DFT results

r2SCAN on HSE06 geometries run on β-gallia (space group C2/m), Ca_Ga-Li_i associate, charge +1, spin 1/2, on the Ga site with 6 O at a mean 2.00 Å, about C1 symmetry, nucleus: Li with 4 O at 1.74 to 2.26 Å and 3 Ga at 2.34 to 2.54 Å, part of the defect, 5.21 Å from the atom with the most spin finished: isotropic HFCC of ⁷Li = 0.00 MHz, anisotropic ⁷Li hyperfine constant b (A∥ = a + 2b) = 0.17 MHz, ⁷Li quadrupolar coupling constant CQ = -0.43 MHz, Voronoi spin population of the atom = 0.000 electrons
PBEsol on HSE06 geometries run on C (space group Fd-3m), Li on C's site, charge -2, spin 1/2, about C3v symmetry, nucleus: Li with 7 C at 1.70 to 2.40 Å, part of the defect, 1.86 Å from the atom with the most spin finished: isotropic HFCC of ⁷Li = 36.8 MHz, anisotropic ⁷Li hyperfine constant b (A∥ = a + 2b) = 5.11 MHz, ⁷Li quadrupolar coupling constant CQ = -0.55 MHz, Voronoi spin population of the atom = 0.089 electrons
r2SCAN on HSE06 geometries run on wurtzite ZnO (space group P63mc), Li on Zn's site next to a vacancy of Zn, charge -1, spin 1, about C1 symmetry, nucleus: Li with 4 O at 1.92 to 1.99 Å, part of the defect, 1.99 Å from the atom with the most spin finished: isotropic HFCC of ⁷Li = -1.71 MHz, anisotropic ⁷Li hyperfine constant b (A∥ = a + 2b) = 1.25 MHz, ⁷Li quadrupolar coupling constant CQ = -0.12 MHz, Voronoi spin population of the atom = -0.004 electrons
PBEsol on HSE06 geometries run on wurtzite gallium(III) nitride (space group P63mc), Li_Ga-F_i associate, charge -2, spin 1/2, about Cs symmetry, nucleus: Li with 1 F at 1.76 Å and 3 N at 2.01 to 2.06 Å, part of the defect, 2.87 Å from the atom with the most spin finished: isotropic HFCC of ⁷Li = 0.79 MHz, anisotropic ⁷Li hyperfine constant b (A∥ = a + 2b) = 1.15 MHz, ⁷Li quadrupolar coupling constant CQ = -0.28 MHz, Voronoi spin population of the atom = 0.002 electrons
HSE06 run on baddeleyite-type hafnium dioxide, Ti_Hf-Li_i associate, charge 0, spin 1/2, about C1 symmetry, nucleus: Li with 5 O at 1.86 to 2.10 Å, 1 Ti at 2.31 Å and 1 Hf at 2.66 Å, part of the defect, 2.31 Å from the atom with the most spin finished: isotropic HFCC of ⁷Li = 12.0 MHz, anisotropic ⁷Li hyperfine constant b (A∥ = a + 2b) = 3.53 MHz, ⁷Li quadrupolar coupling constant CQ = -0.21 MHz, EFG asymmetry parameter η = 0.70, Voronoi spin population of the atom = 0.033 electrons, PAW-sphere s spin population of the atom = 0.001 electrons
r2SCAN on HSE06 geometries run on α-quartz SiO2 (space group P3221), C on Si's site next to interstitial Li, charge 0, spin 1/2, about C1 symmetry, nucleus: Li with 4 O at 1.70 to 2.26 Å, part of the defect, 2.87 Å from the atom with the most spin finished: isotropic HFCC of ⁷Li = 8.48 MHz, anisotropic ⁷Li hyperfine constant b (A∥ = a + 2b) = 1.12 MHz, ⁷Li quadrupolar coupling constant CQ = 0.27 MHz, Voronoi spin population of the atom = 0.010 electrons
HSE06 run on w-aluminum nitride, Li_Al-Sc_Al associate, charge -1, spin 1/2, about Cs symmetry, nucleus: Li with 4 N at 1.95 to 2.29 Å, part of the defect, 2.29 Å from the atom with the most spin finished: isotropic HFCC of ⁷Li = -7.57 MHz, anisotropic ⁷Li hyperfine constant b (A∥ = a + 2b) = 2.62 MHz, ⁷Li quadrupolar coupling constant CQ = -0.39 MHz, EFG asymmetry parameter η = 0.14, Voronoi spin population of the atom = 0.017 electrons, PAW-sphere s spin population of the atom = -0.001 electrons